hybrid DFT (HSE06) predicts that H_O in the TiN(001)–m-HfO<sub>2</sub>(010)–TiN(001) capacitor stack (at interface 1, 1.8 Å away from the last atomic plane of the electrode, bonded to 3×Hf and 1×Ti, 9.4×10¹³ cm⁻²) (remark: one site in one model; only its sign was checked against measurements) has a ΔΦ<sub>B</sub>,n (> 0 when the effective work function increases) of -0.27 eV.